r2SCAN+D3(BJ) gives a freestanding sheet of Bi₂Eu₃F₄S₄ (I4/mmm, no. 139) (1 ML) a calculated band gap of 0.0 eV.